Q: What does DFT (r2SCAN) give for La substituting for Ca in rhombohedral Ba$_{3}$CaAu (R-3m) (sublattice concentration 1/7)?
A: The lattice constant a is 9.112 Å, the lattice constant c is 11.19 Å, the mean distance from the doped site to its 12 nearest neighbours is 4.521 Å and the change in volume per atom is -0.456 %.